First-principles data

orthorhombic Ca2ZnSb2 (Cmc21), hole-type charge carriers
functional: r2SCAN with spin–orbit coupling
remark: The undoped crystal's own electrons and holes change the coefficient by 10 μV/K or more up to 10¹⁸ per cm³ at 600 K and up to 10¹⁹ at 900 K, and the second set's often at heavier doping and lower temperature too. Those values, of which some even have their sign reversed, hang on the gap, and on giving electrons and holes the same relaxation time. r2SCAN usually makes a gap too narrow. HSE06 gives these bands a gap of 0.49 eV
peak thermoelectric power factor per relaxation time at 300 K for a thermopower magnitude of 100 μV/K or more: 3.2 ×10¹⁰ W/(m K² s)

BaLaCuS3 (Pnma), electrons
functional: HSE06 with spin–orbit coupling
maximum S²σ/τ at 300 K: 4.3 ×10¹⁰ W/(m K² s)
maximum S²σ/τ at 600 K: 11 ×10¹⁰ W/(m K² s)
maximum S²σ/τ at 900 K: 18 ×10¹⁰ W/(m K² s)

Ca6Se5S (C2/m), holes
functional: HSE06 with spin–orbit coupling
maximum S²σ/τ at 300 K: 5.6 ×10¹⁰ W/(m K² s)
maximum S²σ/τ at 600 K: 15 ×10¹⁰ W/(m K² s)
maximum S²σ/τ at 900 K: 29 ×10¹⁰ W/(m K² s)

orthorhombic La2ScTaO7 (Imma), CB electrons
functional: r2SCAN with spin–orbit coupling
maximum S²σ/τ at 300 K: 11 ×10¹⁰ W/(m K² s)
maximum S²σ/τ at 600 K: 16 ×10¹⁰ W/(m K² s)
maximum S²σ/τ at 900 K: 18 ×10¹⁰ W/(m K² s)

hexagonal LaMgGa (P-62m), hole-type charge carriers
functional: r2SCAN with spin–orbit coupling
remark: The undoped crystal's own electrons and holes change the coefficient by 10 μV/K or more up to 10²⁰ per cm³ at 300 K, up to 10²¹ at 600 K and up to 10²¹ at 900 K, and the second set's often at heavier doping and lower temperature too. Those values, of which some even have their sign reversed, hang on the overlap, and on giving electrons and holes the same relaxation time. r2SCAN can close a real gap. HSE06 gives these bands no gap
maximum S²σ/τ at 300 K: 8.4 ×10¹⁰ W/(m K² s)
maximum S²σ/τ at 600 K: 17 ×10¹⁰ W/(m K² s)
maximum S²σ/τ at 900 K: 13 ×10¹⁰ W/(m K² s)

orthorhombic LaGaOSe2 (Pca21), CB electrons
functional: HSE06 with spin–orbit coupling
maximum S²σ/τ at 300 K: 3.8 ×10¹⁰ W/(m K² s)
maximum S²σ/τ at 600 K: 7.7 ×10¹⁰ W/(m K² s)
maximum S²σ/τ at 900 K: 13 ×10¹⁰ W/(m K² s)

rhombohedral HgGa4Sb4Te (R3m), hole-type charge carriers
functional: r2SCAN with spin–orbit coupling
remark: The undoped crystal's own electrons and holes change the coefficient by 10 μV/K or more up to 10¹⁸ per cm³ at 300 K, up to 10¹⁹ at 600 K and up to 10¹⁹ at 900 K, and the second set's often at heavier doping and lower temperature too. Those values, of which some even have their sign reversed, hang on the gap, and on giving electrons and holes the same relaxation time. r2SCAN usually makes a gap too narrow. HSE06 gives these bands a gap of 0.34 eV
maximum S²σ/τ at 300 K: 2.4 ×10¹⁰ W/(m K² s)
maximum S²σ/τ at 600 K: 8.1 ×10¹⁰ W/(m K² s)
maximum S²σ/τ at 900 K: 17 ×10¹⁰ W/(m K² s)

As5Te7I (Cm), holes
functional: r2SCAN with spin–orbit coupling
remark: The undoped crystal's own electrons and holes change the coefficient by 10 μV/K or more up to 10¹⁹ per cm³ at 600 K and up to 10²⁰ at 900 K, and the second set's often at heavier doping and lower temperature too. Those values, of which some even have their sign reversed, hang on the gap, and on giving electrons and holes the same relaxation time. r2SCAN usually makes a gap too narrow. HSE06 gives these bands a gap of 0.57 eV
maximum S²σ/τ at 300 K: 11 ×10¹⁰ W/(m K² s)
maximum S²σ/τ at 600 K: 17 ×10¹⁰ W/(m K² s)
maximum S²σ/τ at 900 K: 21 ×10¹⁰ W/(m K² s)

BaAl4S7 (Pmn21), electrons
functional: HSE06 with spin–orbit coupling
maximum S²σ/τ at 300 K: 9.6 ×10¹⁰ W/(m K² s)
maximum S²σ/τ at 600 K: 26 ×10¹⁰ W/(m K² s)
maximum S²σ/τ at 900 K: 41 ×10¹⁰ W/(m K² s)

orthorhombic ScTaCo2Sb2 (Pmn21), CB electrons
functional: r2SCAN with spin–orbit coupling
remark: The undoped crystal's own electrons and holes change the coefficient by 10 μV/K or more up to 10¹⁹ per cm³ at 900 K, and the second set's often at heavier doping and lower temperature too. Those values hang on the gap, and on giving electrons and holes the same relaxation time. HSE06 gives these bands a gap of 1.21 eV
maximum S²σ/τ at 300 K: 17 ×10¹⁰ W/(m K² s)
maximum S²σ/τ at 600 K: 42 ×10¹⁰ W/(m K² s)
maximum S²σ/τ at 900 K: 60 ×10¹⁰ W/(m K² s)

orthorhombic SrYAgTe2Se (Cmcm), hole-type charge carriers
functional: r2SCAN with spin–orbit coupling
remark: The undoped crystal's own electrons and holes change the coefficient by 10 μV/K or more up to 10¹⁸ per cm³ at 900 K, and the second set's often at heavier doping and lower temperature too. Those values hang on the gap, and on giving electrons and holes the same relaxation time. r2SCAN usually makes a gap too narrow. HSE06 gives these bands a gap of 1.37 eV
peak thermoelectric power factor per relaxation time at 300 K for a thermopower magnitude of 100 μV/K or more: 4.9 ×10¹⁰ W/(m K² s)

monoclinic Li4Sr3Si2N6 (C2/m), CB electrons
functional: r2SCAN with spin–orbit coupling
maximum S²σ/τ at 300 K: 7.0 ×10¹⁰ W/(m K² s)
maximum S²σ/τ at 600 K: 17 ×10¹⁰ W/(m K² s)
maximum S²σ/τ at 900 K: 30 ×10¹⁰ W/(m K² s)